{"formula": "RbHgBr3", "sg": "Pm-3m, no. 221", "xc": "DFT (PBE)", "K_0 [GPa]": 24}
{"formula": "monoclinic CoSb2", "sg": "P21/c, no. 14", "case": "(001) plane strained biaxially by +2%", "xc": "DFT (PBE)", "theoretical energy band gap [eV]": 0.00, "measured": "unstrained CoSb2 (P21/c): band gap = 0.17 eV (thermal gap)"}
{"formula": "rock-salt AlP", "sg": "Fm-3m, no. 225", "xc": "PET-OMAD-S (machine-learned potential)", "K_0 [GPa]": 115, "measured": "AlP (F-43m): bulk modulus = 95 GPa"}
{"formula": "Ge3N4", "sg": "I-43d, no. 220", "case": "P = 15 GPa", "xc": "DFT (PBEsol)", "remark": "doubtful", "reciprocal of the direction-averaged inverse hole effective mass [mₑ]": 1.535}
{"formula": "ordered GeTe0.5S0.5", "sg": "P4/mmm, no. 123", "xc": "r2SCAN meta-GGA", "Voigt–Reuss–Hill shear modulus [GPa]": 44.59, "VRH Young's modulus [GPa]": 106.5, "C11 [GPa]": 115.4, "C12 [GPa]": 54.37, "C13 [GPa]": 3.25, "C33 [GPa]": 169.5}
{"formula": "BaMnCu2", "sg": "P4/mmm, no. 123", "xc": "SevenNet-l3i5 (machine-learned potential)", "K_0 [GPa]": 44}
{"formula": "ZrTiSi4", "sg": "F222", "case": "-0.8% biaxial strain in the (010) plane", "xc": "DFT (PBE)", "density of states N(E) averaged over approximately E_F ± 0.2 eV [states/eV per atom]": 0.353, "ΔE vs. the undeformed cell [meV atom⁻¹]": 2.521, "half-trace of the in-plane stress tensor (compression negative) [GPa]": -3.321}
{"formula": "TiO2", "sg": "P6222, no. 180", "case": "(10-10) plane strained biaxially by +2%", "xc": "DFT (PBE)", "remark": "doubtful", "electron effective mass [mₑ]": 1.19, "measured": "unstrained TiO2 (anatase, I41/amd): electron mass = 1 m_e (approximate)"}
{"formula": "Bi3V3N8", "sg": "Pm, no. 6", "xc": "DFT (PBE)", "polycrystalline transverse sound velocity [km/s]": 1.885, "elastic-constant Debye temperature T_D [K]": 244.3}
{"formula": "ordered Sn0.5Ge0.5", "sg": "P63mc, no. 186", "xc": "PW91", "remark": "doubtful: it includes the strain energy of another functional's geometry", "energy difference ΔE with respect to the Pmma phase [meV atom⁻¹]": -13.52}
{"formula": "PbAs2O6", "sg": "P-31m, no. 162", "xc": "DFT (PBEsol)", "average volume per atom [Å³/atom]": 12.8}
{"formula": "CoCuSi4", "sg": "R-3m", "case": "+3% biaxial strain in the (0001) plane", "xc": "PET-MAD-S 1.6 (machine-learned potential)", "average volume per atom [Å³/atom]": 13.9}